Simulation summary

Calculations on the reaction Mo(NtBu)2(NMe2)* + H2 → MoH(NtBu)(NHtBu)(NMe2)* on hydroxylated monoclinic ZrO2(-111), with 4.5 bridging OH per nm², carrying the product of O-H* + Mo(NtBu)2(NMe2)2 → O-Mo(NtBu)2(NMe2)* + HNMe2 (10 Pa gas pressure, 1.33 nm² cell) with transition-state theory on rev-vdW-DF2//r²SCAN+rVV10 (remark: not checked against measurements; the product can fall back, so it assumes a further step that takes 1 s; with estimated vibrations) yield a log10 of the site-normalized net reaction rate in s⁻¹ at 150 °C, with competing channels neglected of -17.5, a log10 of the site-normalized net reaction rate in s⁻¹ at 250 °C, with competing channels neglected of -15.6, a log10 of the site-normalized net reaction rate in s⁻¹ at 350 °C, with competing channels neglected of -15.0 and a log10 of the site-normalized net reaction rate in s⁻¹ at 450 °C, with competing channels neglected of -14.6. Calculations on the reaction N-H* + Ru(EtCp)2 → N-Ru(EtCp)* + EtCpH (Ru(EtCp)2 = bis(ethylcyclopentadienyl)ruthenium) on amorphous Si3N4 with 4.3 F and 4.3 NH per nm² (1.16 nm² cell) with ωB97M-V//r²SCAN+rVV10 (remark: r2SCAN+rVV10 missed its lab check on barriers; its edge-sharing tetrahedra may be unusually reactive; one patch of a glass that a learned potential made; the slab has a lower form) yield an apparent barrier (transition state vs. separated reactants) of 1.92 eV. With transition-state theory on rev-vdW-DF2//r²SCAN+rVV10, we obtain for the reaction Mo(cht)(CO)3 → Mo(cht)(CO)2* + CO* (Mo(cht)(CO)3 = tricarbonyl(cycloheptatriene)molybdenum) at a full inhibitor layer of butanal (bound by butanal → C4H7O* + ½ H2; 4.0 per nm²), less one molecule per cell, on clean tungsten (110) surface (10 Pa gas pressure, 1.48 nm² cell) (remark: not checked against measurements; a higher saddle may lie on the way; a spectator ligand has slipped on or left its metal; from a constrained structure, not a true saddle; the inhibitors move aside, over an unknown barrier; with estimated vibrations) a log10 of the reverse rate constant in s⁻¹ at 250 °C of 7.5. Calculations on the reaction MoO2Cl2 → MoO2Cl2* (between the inhibitors) at a full inhibitor layer of 1-octanethiol (bound by OctSH → C8H17S* + ½ H2; 5.9 per nm²), less one molecule per cell, on clean molybdenum (110) surface (10 Pa gas pressure, 1.54 nm² cell) with transition-state theory on r²SCAN+rVV10 (remark: not checked against measurements; from a constrained structure, not a true saddle; the reference layer relaxed to a lower form; the top may be a constrained point on the way into the layer; with estimated vibrations) yield a log10 of the site-normalized net reaction rate in s⁻¹ at 250 °C, with competing channels neglected of 2.2, a log10 of the site-normalized net reaction rate in s⁻¹ at 400 °C, with competing channels neglected of 1.6 and a log10 of the site-normalized net reaction rate in s⁻¹ at 550 °C, with competing channels neglected of 1.3. With transition-state theory on optB88-vdW//r²SCAN+rVV10, we obtain for the reaction [C4H7O2]* + Hf(NMe2)4 → NMe2* + [C4H7O2]Hf(NMe2)3* (Hf(NMe2)4 = tetrakis(dimethylamido)hafnium) at a full inhibitor layer of butanoic acid (bound by nPrCOOH + OH* → C4H7O2* + H2O; 5.0 per nm²) on amorphous HfO₂ with 6.7 OH/nm² (10 Pa gas pressure, 1.19 nm² cell) (remark: not checked against measurements; from a constrained structure, not a true saddle; one patch of a glass that a learned potential made; with estimated vibrations) an Arrhenius activation energy Ea with the adsorbed state as initial state, T = 250 °C of 3.43 eV, a decadic logarithm of the rate coefficient in s⁻¹ for reaction out of the adsorbed state at 250 °C of -25.6 and a log10 of the reaction probability per impingement at T = 250 °C of -36.4. Calculations on the reaction Ru(chd)(CO)3 → C9H7O3Ru* + H* (by C-H scission; Ru(chd)(CO)3 = tricarbonyl(1,3-cyclohexadiene)ruthenium) on clean cobalt (0001) surface (10 Pa gas pressure, 0.84 nm² cell) with transition-state theory on r²SCAN+rVV10 (remark: this method missed its lab check on sticking probabilities; a higher saddle may lie on the way; a lower path may exist; assumes that the H is carried off; with estimated vibrations) yield a log10 of the site-normalized net reaction rate in s⁻¹ at 150 °C, with competing channels neglected of 4.2, a log10 of the site-normalized net reaction rate in s⁻¹ at 250 °C, with competing channels neglected of 4.2, a log10 of the site-normalized net reaction rate in s⁻¹ at 350 °C, with competing channels neglected of 4.1 and a log10 of the site-normalized net reaction rate in s⁻¹ at 450 °C, with competing channels neglected of 4.1. Calculations on methoxo(methyl)bis(methylcyclopentadienyl)hafnium adsorbed on TiN(111) with a full monolayer of O at the next-layer N lattice sites and 1/3 ML H bonded to O (1.62 nm² surface unit cell) with transition-state theory on optB88-vdW//r²SCAN+rVV10 (remark: not checked against measurements) yield an Arrhenius E_des for intact molecular desorption at 250 °C of 1.30 eV, a log10 k_des (k_des in s⁻¹) for desorption of the intact molecule at 150 °C of 4.4, a log10 k_des (k_des in s⁻¹) for desorption of the intact molecule at 250 °C of 7.4, a log10 k_des (k_des in s⁻¹) for desorption of the intact molecule at 350 °C of 9.4 and a log10 k_des (k_des in s⁻¹) for desorption of the intact molecule at 450 °C of 10.8. With transition-state theory on optB88-vdW//r²SCAN+rVV10, we obtain for the reaction C3H4F3S* → C3H4F3* + S* at a full inhibitor layer of CF3C2H4SH (bound by CF3C2H4SH → C3H4SF3* + ½ H2; 5.7 per nm²) on clean ruthenium (0001) surface (1.57 nm² surface unit cell) (remark: r2SCAN+rVV10 missed its lab check on layers' densities and losses; the products may lie far above their lowest places; with estimated vibrations) a log10 of the reverse rate constant in s⁻¹ at 250 °C of 8.5. Calculations on the reaction O-[C3H9Si]* + NiCp2 → O-Ni(C5H5)* + [C3H9Si]C5H5 (NiCp2 = bis(cyclopentadienyl)nickel) at a full inhibitor layer of (dimethylamino)trimethylsilane (bound by SiMe3(NMe2) + H* → SiC3H9* + C2H7N; 2.8 per nm²), less one molecule per cell, on amorphous SiO₂ with 4.1 OH/nm² (1.45 nm² surface unit cell) with r²SCAN+rVV10 (remark: an unconfirmed saddle; one patch of a glass that a learned potential made; the slab has a lower form) yield a Si–C distance of the forming or breaking bond in the activated complex of 2.06 angstrom, a Ni–O distance of the forming or breaking bond in the activated complex of 2.67 angstrom, a Si–O distance of the forming or breaking bond in the activated complex of 2.01 angstrom, a reacting Ni-C distance at the transition state, shortest of 5 of 2.11 angstrom and a longest reacting Ni–C distance at the TS (of 5) of 2.58 angstrom. With transition-state theory on HSE06-D3(BJ)//r²SCAN+rVV10, we obtain for the reaction MoO2Cl2 → MoO2Cl* + Cl* (opening one of the surface's Si-Si bonds) on Si(100)-(2×1):H with one H per dimer atom (10 Pa gas pressure, 1.18 nm² cell) (remark: r2SCAN+rVV10 missed its lab check on sticking probabilities; a lower path may exist; a lower, reacted state exists; a spin crossing wasn't calculated; other bonds change too; the product can fall back, so it assumes a further step that takes 1 s; with estimated vibrations) a log10 of the site-normalized net reaction rate in s⁻¹ at 150 °C, with competing channels neglected of -15.9, a log10 of the site-normalized net reaction rate in s⁻¹ at 250 °C, with competing channels neglected of -13.1, a log10 of the site-normalized net reaction rate in s⁻¹ at 350 °C, with competing channels neglected of -12.0 and a log10 of the site-normalized net reaction rate in s⁻¹ at 450 °C, with competing channels neglected of -12.1. With transition-state theory on HSE06-D3(BJ)//r²SCAN+rVV10, we obtain for the reaction MoCl5 → MoCl4* + Cl* at a full inhibitor layer of acetic acid (bound by AcOH + OH* → C2H3O2* + H2O; 4.1 per nm²) on native oxide of molybdenum, modeled as amorphous MoO₃ with 4.1 OH per nm² (10 Pa gas pressure, 1.46 nm² cell) (remark: not checked against measurements; a product has no bond to the surface, and might desorb; a structure isn't fully relaxed; from a constrained structure, not a true saddle; its electronic state is in doubt; may be too low, as electrons probably enter the slab's coarsely sampled conduction band; one patch of a glass that a learned potential made; the reference layer relaxed to a lower form; the top may be a constrained point on the way into the layer; with estimated vibrations) a log10 of the reverse rate constant in s⁻¹ at 400 °C of 7.0. Calculations on the reaction Si2Cl6 → Si(SiCl3)Cl2* + Cl* at a full inhibitor layer of aniline (bound by aniline → C6H6N* + ½ H2; 5.4 per nm²) on clean copper (111) surface (10 Pa gas pressure, 1.48 nm² cell) with transition-state theory on r²SCAN+rVV10 (remark: not checked against measurements; a surface atom is drawn up, over an unknown barrier; from a constrained structure, not a true saddle; its electronic state is in doubt; the final products' energy is unknown; with estimated vibrations) yield a log10 of the site-normalized net reaction rate in s⁻¹ at 250 °C, with competing channels neglected of -27.4, a log10 of the site-normalized net reaction rate in s⁻¹ at 400 °C, with competing channels neglected of -21.3 and a log10 of the site-normalized net reaction rate in s⁻¹ at 550 °C, with competing channels neglected of -17.4.